DFT results

Formula & System & Method & Si-Si distance at the transition state (a bond that the reaction forms) [Å] & Cl-Si distance at the transition state (a bond that the reaction forms) [Å] & Si-Cl distance at the transition state (a bond that the reaction breaks) [Å] & Lower bound on the transition state's imaginary frequency [cm-1] \\
\hline
otherwise H-covered Si(001)-2×1 with rebonded SB steps & reaction SiH3Cl(g) → SiH3* + Cl* (dissociative adsorption) at the two atoms of the upper terrace's last dimer (bare Si and bare Si), 4.73 nm² cell & r2SCAN+rVV10 & 3.06 & 2.39 & 2.20 & 128 \\